First-principles data

At the PBE level, the (1 0 0) face of Ge$_{5}$C in No. 44 (slab thickness = 3.8 Å) shows an ionization energy of 4.78 eV.

At the PBEsol level, Zn incorporated on the Al sublattice in ordered In$_{0.5}$Al$_{0.5}$P$_{0.5}$Sb$_{0.5}$ in No. 156 (substituted fraction x = 1/9) shows a lattice constant a of 4.227 Å, a lattice constant c of 6.997 Å, a mean distance from the doped site to its 4 nearest neighbours of 2.530 Å and a change in volume per atom of -0.536 %.

According to HSE06, NiBi$_{2}$TiS$_{6}$ in No. 146 (remark: not the ground state) has a computed widest gap near the Fermi level of 1.330 eV, a computed gap between filled and empty levels of 1.330 eV and a largest spin moment on one atom of 1.512 μB.

According to PET-MAD-S 1.6 (machine-learned potential), the (1 0 0) face of Li$_{4}$AgCl$_{5}$ in No. 139 (slab thickness = 5.6 Å) has a surface energy of 0.41 J/m2.

According to PBEsol, TiSn3S4Te3Se in Cm has a mean distance from Te to its 4 nearest neighbours of 2.997 Å and a mean distance from Se to its 4 nearest neighbours of 2.893 Å.

At the PET-MAD-S 1.6 (machine-learned potential) level, the (10-10) face of WMo$_{2}$ in No. 164 (slab thickness = 3.8 Å) shows a surface energy of 3.23 J/m2.

At the PBEsol level, NaAgClBr in No. 160 shows a volume of 22.7 Å³/atom.

According to PBEsol, a neutral Si monovacancy (site 2 of 4) in CoNiSi$_{4}$ in No. 2 (supercell of 36 atoms) has a density of states within about 0.4 eV of the Fermi level of 0.268 states/eV per atom.

According to r2SCAN, LaBr$_{2}$Cl in No. 6 has a lattice constant a of 7.760 Å, a lattice constant b of 4.465 Å, a lattice constant c of 7.930 Å and a β of the conventional cell of 118.8 °.

According to SevenNet-0 (machine-learned potential), Ag$_{6}$AsNO$_{8}$ in No. 195 has a formation energy of -0.32 eV/atom.

At the rev-vdW-DF2 level, P incorporated on the S sublattice (site 3 of 4) in ordered Ta$_{0.75}$Nb$_{0.25}$S$_{2}$ in No. 12 (12.5% P-doped) shows a density of states within about 0.4 eV of the Fermi level of 0.441 states/eV per atom.

According to MACE-MPA-0 (machine-learned potential), As incorporated on the Se sublattice (site 2 of 2) in SnSSe in No. 5 (substituted fraction x = 1/8) has a substitution energy of 1.30 eV.